{"formula": "Th₅LaK₂O₁₁N", "sg": "No. 8", "xc": "HSE06", "net magnetic moment μ [μB/atom]": 0.00}